First-principles data

cubic HfAgZn2 (Fm-3m, cubic) by r²SCAN+SOC => density of states within about 0.2 eV of the Fermi energy 0.438 states/eV per atom, mean carrier speed at the Fermi energy 5.464 10⁵ m/s